B-Nb2O5 (C2/c), Ir on Nb's site by DD-RSH-CAM => nearest-neighbour distance dNN of Ir (neighbour: O), charge +3 1.76 Å, displacement of Ir from the lattice site in charge state +3 0.21 Å, nearest-neighbour distance dNN of Ir (neighbour: O), charge +2 1.84 Å, displacement of Ir from the lattice site in charge state +2 0.22 Å, nearest-neighbour distance dNN of Ir (neighbour: O), charge +1 1.76 Å, displacement of Ir from the lattice site in charge state +1 0.18 Å
ZrSiO4 (zirconium orthosilicate) (I4_1/amd), iridium dopant on a silicon site by DD-RSH-CAM => nearest-neighbour distance dNN of Ir (neighbour: O), charge 0 1.84 Å, displacement of Ir from the lattice site in charge state 0 0.01 Å, nearest-neighbour distance dNN of Ir (neighbour: O), charge -1 1.88 Å, displacement of Ir from the lattice site in charge state -1 0.08 Å, nearest-neighbour distance dNN of Ir (neighbour: O), charge -2 1.93 Å, displacement of Ir from the lattice site in charge state -2 0.54 Å
normal spinel magnesium aluminum oxide, iridium dopant on an aluminum site by DD-RSH-CAM (remark: this charge state isn't settled) => nearest-neighbour distance dNN of Ir (neighbour: O), charge +1 1.97 Å, displacement of Ir from the lattice site in charge state +1 0.00 Å, nearest-neighbour distance dNN of Ir (neighbour: O), charge 0 2.03 Å, displacement of Ir from the lattice site in charge state 0 0.01 Å, nearest-neighbour distance dNN of Ir (neighbour: O), charge -1 2.07 Å, displacement of Ir from the lattice site in charge state -1 0.00 Å